Crystal & Space group & Method & Result \\
\hline
Ba$_{2}$MgMnO$_{6}$ & Fm$\bar{3}$m, #225 & GGA-PBE & maximum magnetic moment on an individual atom 1.13 μ_B; spontaneous magnetization 0.09 T; unsigned degree of spin polarisation at E$_{F}$ 95 %; energy change from FM to the most stable non-FM ordering 39 meV per magnetic atom \\
BiFeO3 & P213 & r2SCAN+U & ΔH$_{f}$ -1.41 eV/atom \\
Ni6Fe3Se4S4 & R3m & GGA-PBE & crystal density 6.01 g/cm³; cohesive energy of the solid 4.22 eV/atom \\
Ba$_{3}$Al$_{3}$C$_{16}$ & P6/mmm, #191 & r2SCAN+rVV10 & ΔH$_{f}$ -0.09 eV/atom \\
BaLaNiRuO$_{6}$ & R3, #146 & r2SCAN+U & crystal density 7.02 g/cm³; E$_{hull}$ (compound itself excluded from the hull) 9 meV/atom \\
BeAs$_{2}$ & C2/c, #15 & r2SCAN+rVV10 & magnetization M 0.00 μ_B/atom \\
Ta$_{3}$Tc & Fm$\bar{3}$m, #225 & r2SCAN+rVV10 & ΔH$_{f}$ -0.23 eV/atom \\
α-PtO$_{2}$ & P$\bar{3}$m1, #164 & r2SCAN+D4 & cell volume per atom 11.6 Å^3/atom \\
Ag$_{3}$BiI$_{6}$ & C2/m, #12 & HSE & calculated band gap E$_{g}$ 2.15 eV \\
AlP2O5N & F222 & r²SCAN & magnetization M 0.00 μ_B/atom \\
Sr2CaSnS4 & P2/m & r2SCAN+rVV10 & ΔH$_{f}$ -1.94 eV/atom \\
BaCS$_{3}$ & Pnma, #62 & an optimally tuned hybrid (PBE-based, with a spin-orbit correction) & calculated E$_{g}$^dir − E$_{g}$ (optimally tuned hybrid) 0.03 eV \\